Computed values

The reaction [C2H3O2]* + Hf(OiPr)4 → OiPr* + [C2H3O2]Hf(OiPr)3 (Hf(OiPr)4 = tetraisopropoxohafnium) at a full inhibitor layer of acetic acid (bound by AcOH + OH* → C2H3O2* + H2O; 3.4 per nm²) on a-SiO2 slab with 4.1 surface OH per nm² (in-plane cell area 1.45 nm²) was studied in optB88-vdW//r²SCAN+rVV10 (remark: not checked against measurements; an unconfirmed saddle; one patch of a glass that a learned potential made; the slab has a lower form), where its saddle-point energy relative to the isolated reactants equals -1.17 eV and its ΔE‡ (from the adsorbed state) equals 0.77 eV.